At the SCAN level, Hf4 S5 Te3 (space group #6) (-0.8% uniaxial strain along [100]) shows a calculated band gap of 0.0 eV.

At the DFT (PBEsol) level, Cs5 K3 S2 Se2 (space group #8) shows a calculated band gap of 1.9 eV.